Fm-3m zirconium nitride (100) on top of Pm-3m cobalt aluminide (100), coincidence cell 2
functional: r²SCAN+rVV10
work of separation: 3.55 J/m2
d_min (film–substrate): 1.98 Å
Φ(ZrN) − Φ(CoAl): -2.13 eV

Im-3m sodium(100) on an I-4 boron phosphate (100) substrate
functional: r²SCAN+rVV10 with HSE06 band edges
remark: this method failed a lab check: a barrier's change between two metals on one substrate
φBn: 1.88 eV
φBp: 7.76 eV